Computed values

We ran r²SCAN+rVV10 on a single Cr adatom at an A step (with a square microfacet) of Al(111) (remark: this method missed its lab check on barriers) and found that its hopping barrier on the upper terrace is 0.015 eV, its hopping barrier along the step's foot is 0.383 eV, its barrier for descending the step by a hop, from its upper edge is 0.363 eV, its Ehrlich-Schwoebel barrier by a hop (descent saddle less terrace saddle) is 0.279 eV, its barrier for descending the step by exchange, from its upper edge is 0.085 eV and its Ehrlich-Schwoebel barrier by exchange (descent saddle less terrace saddle) is 0.001 eV.